With HSE06 on r2SCAN geometries, we obtain for Fe on Ga's site at the threading mixed (a+c) dislocation in GaN (P63mc) (Burgers vector 1/3⟨11-23⟩, line along [0001], glide plane (1-100), lowest core structure found, one defect per 10.4 Å of line) (remark: the same calculation in r2SCAN missed its lab check in Si; may not be converged with the cell's size) a binding energy to the dislocation (positive if they attract, charge 0) of 0.58 eV and a binding energy to the dislocation (positive if they attract, charge +1) of 1.72 eV.
With HSE06 on r2SCAN geometries, we obtain for O_As at the As core of the 90° Shockley partial dislocation in gallium monoarsenide (F-43m) (Burgers vector 1/6⟨112⟩, line along ⟨110⟩, glide plane (111), core structure: glide set, with the double-period reconstruction, one defect per 16.0 Å of line) (remark: the same calculation in r2SCAN missed its lab check in Si; includes the potential of a charged line, which depends on the cell) a binding energy to the dislocation (positive if they attract, Fermi level 0.25 eV above the valence band) of 1.16 eV and a binding energy to the dislocation (positive if they attract, Fermi level 1.11 eV above the valence band) of 2.92 eV.
Calculations on Ni on Si's site at the Si core of the basal 90° Shockley partial in SiC (P63mc) (4H polytype, Burgers vector 1/3⟨1-100⟩, line along ⟨11-20⟩, glide plane (0001), core structure: glide set, with the double-period reconstruction, one defect per 12.3 Å of line) with dielectric-dependent r2SCAN hybrid on r2SCAN geometries (remark: the same calculation in r2SCAN missed its lab check in Si) yield a binding energy to the dislocation (positive if they attract, charge -1) of 1.87 eV.
With dielectric-dependent r2SCAN hybrid on r2SCAN geometries, we obtain for N_i at the interstitial-type Frank partial in elemental silicon (Fd-3m) (Burgers vector 1/3⟨111⟩, line along ⟨110⟩, fault plane (111), core structure: 5/7 ring, with every atom fourfold, one defect per 15.4 Å of line) (remark: the same calculation in r2SCAN missed its lab check) a binding energy to the dislocation (positive if they attract, charge 0) of 2.38 eV.
Calculations on substitutional Mo (W site) at the 1/2⟨111⟩ dislocation of screw character in wolfram (Im-3m) (Burgers vector b = 1/2⟨111⟩, ξ = ⟨111⟩, linear defect density of 1 per 8.2 Å) with RPBE on PBEsol geometries (remark: the same calculation in r2SCAN missed its lab check) yield a binding energy to the dislocation (positive if they attract) of 0.05 eV.